DFT results

[optB86b-vdW] rhombohedral-stacked MoSe₂ bilayer in the AbA BcB configuration, under 4 GPa of vertical compressive stress, atomic planes lettered upward, capitals mark anions (remark: not checked against measurements): valence band maximum relative to the vacuum above = -5.059 eV, conduction band minimum relative to the vacuum above = -4.170 eV
[optB86b-vdW] rhombohedral-stacked WS₂ bilayer in the AbA BcB configuration, biaxially strained by +2%, stacking written from the bottom layer up, anion sites capitalized (remark: not checked against measurements): valence band maximum relative to the vacuum above = -5.426 eV, conduction band minimum relative to the vacuum above = -4.413 eV
[optB86b-vdW] AbbA BcA-stacked parallel ZrS₂-on-GaSe heterobilayer, stacking listed bottom to top, anions in uppercase, layers strained to a common in-plane lattice constant (remark: not checked against measurements): valence band maximum relative to the vacuum above = -6.017 eV, conduction band minimum relative to the vacuum above = -5.393 eV
[rev-vdW-DF2 with spin-orbit coupling] a parallel bilayer of SnS2 on GaS in AbbA BcA stacking, sites lettered from the bottom, anions in capitals, strained to a common lattice (remark: not checked against measurements): valence band maximum relative to the vacuum above (at 0.24 of the way from Γ to K) = -6.349 eV, share of the valence band maximum on layer 1 from the bottom = 90 %, share of the valence band maximum on layer 2 from the bottom = 10 %, conduction band minimum relative to the vacuum above (at M) = -5.397 eV, share of the conduction band minimum on layer 1 from the bottom = 3 %, share of the conduction band minimum on layer 2 from the bottom = 97 %
[r²SCAN+rVV10] van der Waals heterostructure of monolayer SnSe₂ on polar monolayer In₂S₃ (α-In₂Se₃ structure), commensurate 1×1/1×1 heterobilayer, strain applied to the polar layer, whose dipole points at SnSe₂ on its 4-fold coordinated face (remark: not checked against measurements): valence band maximum relative to the vacuum above (at 0.21 of the way from Γ to M) = -5.704 eV, share of the valence band maximum on layer 1 from the bottom = 100 %, share of the valence band maximum on layer 2 from the bottom = 0.00 %, conduction band minimum relative to the vacuum above (at M) = -5.225 eV, share of the conduction band minimum on layer 1 from the bottom = 3 %, share of the conduction band minimum on layer 2 from the bottom = 97 %
[DFT-LDA] 5-layer stack of WSe2 in AbA BcB CaC AcA BaB stacking, stacking sequence read from the bottom up, capital letters denote anions (remark: not checked against measurements): valence band maximum relative to the vacuum above = -5.020 eV, conduction band minimum relative to the vacuum above = -4.063 eV
[DFT-LDA] bilayer of WSSe (S-W-Se from the bottom) in AbA BcB stacking, stacking sequence read from the bottom up, capital letters denote anions (remark: not checked against measurements): valence band maximum relative to the vacuum above = -4.645 eV, conduction band minimum relative to the vacuum above = -3.564 eV
[rev-vdW-DF2 with spin-orbit coupling] AbbA BcA-stacked parallel PtSe₂-on-GaSe heterobilayer, stacking listed bottom to top, anions in uppercase, layers strained to a common in-plane lattice constant (remark: not checked against measurements): valence band maximum relative to the vacuum above (at 0.25 of the way from Γ to K) = -5.578 eV, share of the valence band maximum on layer 1 from the bottom = 30 %, share of the valence band maximum on layer 2 from the bottom = 70 %, conduction band minimum relative to the vacuum above (at 0.48 of the way from Γ to M) = -4.563 eV, share of the conduction band minimum on layer 1 from the bottom = 7 %, share of the conduction band minimum on layer 2 from the bottom = 93 %
[optB86b-vdW] 5-layer stack of BN in Ab Ca Ab Ca Ab stacking, stacking sequence read from the bottom up, capital letters denote anions (remark: not checked against measurements): valence band maximum relative to the vacuum above = -5.909 eV, conduction band minimum relative to the vacuum above = -1.556 eV
[optB86b-vdW] stack of MoSe2, WSe2 and WSe2 (bottom to top) in AbA BaB CbC stacking, stacking listed bottom to top, anions in uppercase, layers strained to a common in-plane lattice constant (remark: not checked against measurements): valence band maximum relative to the vacuum above = -5.076 eV, conduction band minimum relative to the vacuum above = -3.982 eV
[r²SCAN] monolayer of NbOBr₂ isostructural with NbOI₂, optimized after seeding polar displacements (remark: not checked against measurements): valence band maximum relative to the vacuum above = -5.957 eV, conduction band minimum relative to the vacuum above = -4.836 eV
[HSE06 on r²SCAN+rVV10 geometries] stack of α-In2Se3-type In2S3 (fourfold side up), α-In2Se3-type In2S3 (fourfold side down) and α-In2Se3-type In2S3 (fourfold side down) (bottom to top) in AcBbA BcCaB CaAbC stacking, stacking sequence read from the bottom up, capital letters denote anions (remark: not checked against measurements): valence band maximum relative to the vacuum above (at 0.25 of the way from Γ to M) = -7.749 eV, share of the valence band maximum on layer 1 from the bottom = 0.00 %, share of the valence band maximum on layer 2 from the bottom = 0.00 %, share of the valence band maximum on layer 3 from the bottom = 100 %, conduction band minimum relative to the vacuum above (at Γ) = -7.586 eV, share of the conduction band minimum on layer 1 from the bottom = 48 %
[DFT-LDA] a CuInP2S6-type monolayer of CuInP2S6, at -2% biaxial strain, relaxed from a polar start, dipole pointing up (remark: not checked against measurements): valence band maximum relative to the vacuum above = -5.806 eV, conduction band minimum relative to the vacuum above = -3.997 eV
[rev-vdW-DF2 with spin-orbit coupling] MoS₂ (5 ML, layer sequence AbA CaC AbA CaC AbA), stacking sequence read from the bottom up, capital letters denote anions (remark: not checked against measurements): valence band maximum relative to the vacuum above (at Γ) = -5.552 eV, share of the valence band maximum on layer 1 from the bottom = 5 %, share of the valence band maximum on layer 2 from the bottom = 24 %, share of the valence band maximum on layer 3 from the bottom = 40 %, share of the valence band maximum on layer 4 from the bottom = 24 %, share of the valence band maximum on layer 5 from the bottom = 5 %
[HSE06 on r²SCAN+rVV10 geometries] monolayer of SnTe isostructural with SnS, initially polar structure relaxed at -2% zigzag strain and fixed armchair cell length (remark: not checked against measurements): valence band maximum relative to the vacuum above (at 0.80 of the way from Γ to X) = -4.077 eV, conduction band minimum relative to the vacuum above (at 0.83 of the way from Γ to Y) = -3.285 eV
[optB86b-vdW] an antiparallel bilayer of SnSe2 in AbC AcB stacking, under a vertical pressure of 2 GPa, sites lettered from the bottom, anions in capitals (remark: not checked against measurements): valence band maximum relative to the vacuum above = -6.012 eV, conduction band minimum relative to the vacuum above = -5.449 eV
[optB86b-vdW] a bilayer of α-In2Se3 (fourfold side up) on α-In2Se3 (fourfold side down) in AbBcA BaCcB stacking, under a vertical pressure of 1 GPa, sites lettered from the bottom, anions in capitals (remark: not checked against measurements; a layer's own planes slip at some shifts, so it may keep its form only by symmetry): valence band maximum relative to the vacuum above = -5.115 eV, conduction band minimum relative to the vacuum above = -4.661 eV
[optB86b-vdW] AbA-BcB-stacked parallel H-MoTe₂ bilayer, under 1 GPa of vertical compressive stress, atomic planes lettered upward, capitals mark anions (remark: not checked against measurements): valence band maximum relative to the vacuum above = -4.944 eV, conduction band minimum relative to the vacuum above = -4.036 eV
[optB86b-vdW] monolayer MoS2 on a polar monolayer of α-In2Se3, √7×√7 on 2×2 cells, rotated by 19°, the polar layer strained to fit, the polar layer's dipole towards MoS2, which lies on its fourfold side (remark: not checked against measurements): valence band maximum relative to the vacuum above = -5.526 eV, conduction band minimum relative to the vacuum above = -4.724 eV
[rev-vdW-DF2] two-layer vdW heterostructure stacked AbA BcB with MoSe₂ beneath MoSSe (S-Mo-Se from the bottom), stacking listed bottom to top, anions in uppercase, layers strained to a common in-plane lattice constant (remark: not checked against measurements): valence band maximum relative to the vacuum above = -4.815 eV, conduction band minimum relative to the vacuum above = -4.004 eV
[rev-vdW-DF2 with spin-orbit coupling] parallel bilayer of GaS on H-MoTe2 in AbA BccB stacking, stacking listed bottom to top, anions in uppercase, layers strained to a common in-plane lattice constant (remark: not checked against measurements): valence band maximum relative to the vacuum above (at K) = -5.047 eV, share of the valence band maximum on layer 1 from the bottom = 100 %, share of the valence band maximum on layer 2 from the bottom = 0.00 %, conduction band minimum relative to the vacuum above (at K) = -4.114 eV, share of the conduction band minimum on layer 1 from the bottom = 100 %, share of the conduction band minimum on layer 2 from the bottom = 0.00 %
[rev-vdW-DF2 with spin-orbit coupling] parallel bilayer of GaSe-type AlS on H-MoTe2 in AbA BccB stacking, stacking listed bottom to top, anions in uppercase, layers strained to a common in-plane lattice constant (remark: not checked against measurements): valence band maximum relative to the vacuum above (at K) = -4.937 eV, share of the valence band maximum on layer 1 from the bottom = 100 %, share of the valence band maximum on layer 2 from the bottom = 0.00 %, conduction band minimum relative to the vacuum above (at M) = -4.341 eV, share of the conduction band minimum on layer 1 from the bottom = 3 %, share of the conduction band minimum on layer 2 from the bottom = 97 %
[rev-vdW-DF2 with spin-orbit coupling] an antiparallel bilayer of ZrSe2 in AbC AcB stacking, sites lettered from the bottom, anions in capitals (remark: not checked against measurements): valence band maximum relative to the vacuum above (at Γ) = -5.496 eV, share of the valence band maximum on layer 1 from the bottom = 80 %, share of the valence band maximum on layer 2 from the bottom = 20 %, conduction band minimum relative to the vacuum above (at M) = -5.335 eV, share of the conduction band minimum on layer 1 from the bottom = 1 %, share of the conduction band minimum on layer 2 from the bottom = 99 %
[r²SCAN+rVV10] bilayer of WSSe (S-W-Se from the bottom) on MoSSe (S-Mo-Se from the bottom) in AbA BaB stacking, stacking listed bottom to top, anions in uppercase, layers strained to a common in-plane lattice constant (remark: not checked against measurements): valence band maximum relative to the vacuum above (at Γ) = -4.665 eV, share of the valence band maximum on layer 1 from the bottom = 78 %, share of the valence band maximum on layer 2 from the bottom = 22 %, conduction band minimum relative to the vacuum above (at K) = -3.463 eV, share of the conduction band minimum on layer 1 from the bottom = 0.00 %, share of the conduction band minimum on layer 2 from the bottom = 100 %